Simulation summary

nitrogen-containing SiO2 on the ±(0001) surfaces of 4H-SiC, C on Si's site (charge 0; 5.8 Å into the 4H-SiC from the interface at the Si face (0001) of 4H-SiC; nearest its centre are C at 0.0 Å, C at 1.6 Å and C at 1.6 Å) in a stack by PBEsol on HSE06 geometries (remark: atoms' shifts narrowly missed their lab check; one small model of the interface) -> mean defect-induced chemical shift of the carbon 1s binding energy (initial state, 3 atoms at 1.6 Å from the defect centre) 0.72 eV, initial-state C 1s XPS shift produced by the defect at a single atomic site 1.7 Å from its center 0.74 eV, initial-state Si 2p XPS shift produced by the defect at a single atomic site 2.8 Å from its center -0.06 eV, mean defect-induced chemical shift of the silicon 2p binding energy (initial state, 6 atoms, lower-valued of 2 environments at 3.0 Å from the defect centre) 0.01 eV, defect-induced Si 2p core-level binding energy shift (initial-state approximation, mean of 2 atoms at 3.0 Å from the defect centre, higher-valued of 2 groups there) 0.07 eV, mean defect-induced chemical shift of the silicon 2p binding energy (initial state, 3 atoms at 3.1 Å from the defect centre) 0.05 eV